First-principles data

compound, symmetry, system, functional, DOS near EF (about ±0.2 eV) [states/eV per atom]
BaAl2Si2 (101) surface, I4/mmm, film thickness 12.0 Å, hybrid DFT (HSE06), 0.300